{"formula": "rutile stannic oxide", "sg": "P42/mnm, No. 136", "case": "Ga_Sn-F_O associate, charge +1, spin 1/2, about Cs symmetry, nucleus: Ga with 5 O at 1.89 to 2.18 Å, part of the defect, 2.18 Å from the atom with the most spin", "xc": "r2SCAN on HSE06 geometries", "remark": "the isotropic part lacks core polarization; in a test radical the isotropic part was over 25% off the all-electron value", "isotropic ⁶⁹Ga hyperfine coupling a [MHz]": -38.6, "axial ⁶⁹Ga hyperfine coupling b (A∥ = a + 2b) [MHz]": -1.10}